Computed values

At the DFT-r2SCAN level, Ta2TiMoP4 in Pmm2 shows a calculated density of 8.527 g cm⁻³, a mean nearest-neighbour distance of 2.498 Å, a lattice constant a of 3.267 Å, a b of 6.559 Å, a cell parameter along the c axis of 5.722 Å and an average distance from the Ti site to its 6 nearest neighbors of 2.491 Å.
According to r2SCAN+rVV10, ordered MgMo0.5W0.5Se4 in #5 has a calculated density of 5.385 g cm⁻³, a mean nearest-neighbour distance of 2.444 Å, a lattice constant a of 7.423 Å, a b of 15.61 Å, a cell parameter along the c axis of 6.227 Å and an angle between the a and c axes of the conventional cell of 124.8 degrees.
At the DFT-r2SCAN level, ordered Sn0.25Ge0.5Si0.25S2 in #81 shows a calculated density of 3.054 g cm⁻³, a mean nearest-neighbour distance of 2.202 Å, a lattice constant a of 5.680 Å, a cell parameter along the c axis of 9.245 Å and an average distance from the S site to its 2 nearest neighbors of 2.252 Å.
According to DFT-HSE06, Sr2MnTeO6 in Fm-3m (remark: not the ground state) has a calculated density of 5.788 g cm⁻³, a mean nearest-neighbour distance of 2.117 Å, a lattice constant a of 8.045 Å and an average distance from the Sr site to its 12 nearest neighbors of 2.846 Å.
At the DFT-r2SCAN level, Cd2Zn4S2TeSe3 in C2 shows a calculated density of 5.171 g cm⁻³, a mean nearest-neighbour distance of 2.463 Å, a lattice constant a of 5.791 Å, a b of 17.53 Å, a cell parameter along the c axis of 5.789 Å and an angle between the a and c axes of the conventional cell of 90.41 degrees.
At the DFT-r2SCAN level, Mo5Ta3 in #123 shows a calculated density of 12.96 g cm⁻³, a mean nearest-neighbour distance of 2.744 Å, a lattice constant a of 3.193 Å, a cell parameter along the c axis of 12.85 Å and an average distance from the Mo site to its 8 nearest neighbors of 2.761 Å.
According to DFT-r2SCAN, stannite-type AZTS has a calculated density of 4.783 g cm⁻³, a mean nearest-neighbour distance of 2.411 Å, a lattice constant a of 5.482 Å, a cell parameter along the c axis of 12.20 Å and an average bond length from Ag to its 4 closest atoms of 2.548 Å. Measurements on it find a = 5.786, c = 10.829 Å (pirquitasite, stannite type). Measurements on Ag2ZnSnS4 (pirquitasite, I-4) find a density of 4.822 g/cm³ (calculated from X-ray cell, X-ray diffraction).
At the DFT-PBEsol level, Al3Co4Ti in #139 shows a calculated density of 6.526 g cm⁻³, a mean nearest-neighbour distance of 2.460 Å, a lattice constant a of 4.029 Å, a cell parameter along the c axis of 11.43 Å and an average distance from the Co site to its 12 nearest neighbors of 2.595 Å.